First-principles data

With r²SCAN, we obtain for ordered Nb2W0.5Mo2.5 (P4/mmm) a ratio of absorption cross-section to particle volume for a small sphere suspended in water at wavelengths of 400 to 700 nm of 11 μm²/μm³ and a ratio of absorption cross-section to particle volume for a small sphere suspended in water at wavelengths of 700 to 1350 nm of 3.8 μm²/μm³.
Calculations on YGaSn (I41md) with r²SCAN yield a ratio of absorption cross-section to particle volume for a small sphere suspended in water at wavelengths of 400 to 700 nm of 15 μm²/μm³ and a ratio of absorption cross-section to particle volume for a small sphere suspended in water at wavelengths of 700 to 1350 nm of 5.1 μm²/μm³.
Calculations on Mn4ZnAlC2 (P-6m2) with r²SCAN yield a ratio of absorption cross-section to particle volume for a small sphere suspended in water at wavelengths of 400 to 700 nm of 14 μm²/μm³ and a ratio of absorption cross-section to particle volume for a small sphere suspended in water at wavelengths of 700 to 1350 nm of 5.3 μm²/μm³.
With r2SCAN+rVV10, we obtain for La2MgN (R3m) a ratio of absorption cross-section to particle volume for a small sphere suspended in water at wavelengths of 400 to 700 nm of 37 μm²/μm³ and a ratio of absorption cross-section to particle volume for a small sphere suspended in water at wavelengths of 700 to 1350 nm of 5.5 μm²/μm³.
Calculations on Pt5In (C2/m) with r²SCAN yield a ratio of absorption cross-section to particle volume for a small sphere suspended in water at wavelengths of 400 to 700 nm of 17 μm²/μm³ and a ratio of absorption cross-section to particle volume for a small sphere suspended in water at wavelengths of 700 to 1350 nm of 3.2 μm²/μm³.
Calculations on WNi12Sn3 (P4/mmm) with r²SCAN yield a ratio of absorption cross-section to particle volume for a small sphere suspended in water at wavelengths of 400 to 700 nm of 15 μm²/μm³ and a ratio of absorption cross-section to particle volume for a small sphere suspended in water at wavelengths of 700 to 1350 nm of 3.1 μm²/μm³.
With r²SCAN, we obtain for Ca2Au3In (Imm2) a ratio of absorption cross-section to particle volume for a small sphere suspended in water at wavelengths of 400 to 700 nm of 33 μm²/μm³ and a ratio of absorption cross-section to particle volume for a small sphere suspended in water at wavelengths of 700 to 1350 nm of 6.7 μm²/μm³.
With r²SCAN, we obtain for YPd12B4 (Im-3) a ratio of absorption cross-section to particle volume for a small sphere suspended in water at wavelengths of 400 to 700 nm of 18 μm²/μm³ and a ratio of absorption cross-section to particle volume for a small sphere suspended in water at wavelengths of 700 to 1350 nm of 5.3 μm²/μm³.
Calculations on LaGa3 (C2/m) with r²SCAN yield a ratio of absorption cross-section to particle volume for a small sphere suspended in water at wavelengths of 400 to 700 nm of 11 μm²/μm³ and a ratio of absorption cross-section to particle volume for a small sphere suspended in water at wavelengths of 700 to 1350 nm of 4.1 μm²/μm³.
With r²SCAN, we obtain for Zr5As3S (P63/mcm) a ratio of absorption cross-section to particle volume for a small sphere suspended in water at wavelengths of 400 to 700 nm of 19 μm²/μm³ and a ratio of absorption cross-section to particle volume for a small sphere suspended in water at wavelengths of 700 to 1350 nm of 4.0 μm²/μm³.
With r²SCAN, we obtain for Hf2NiAu3Al2 (P3m1) a ratio of absorption cross-section to particle volume for a small sphere suspended in water at wavelengths of 400 to 700 nm of 12 μm²/μm³ and a ratio of absorption cross-section to particle volume for a small sphere suspended in water at wavelengths of 700 to 1350 nm of 5.6 μm²/μm³.
With r²SCAN, we obtain for Cr4AuGaC2 (P-6m2) a ratio of absorption cross-section to particle volume for a small sphere suspended in water at wavelengths of 400 to 700 nm of 16 μm²/μm³ and a ratio of absorption cross-section to particle volume for a small sphere suspended in water at wavelengths of 700 to 1350 nm of 3.9 μm²/μm³.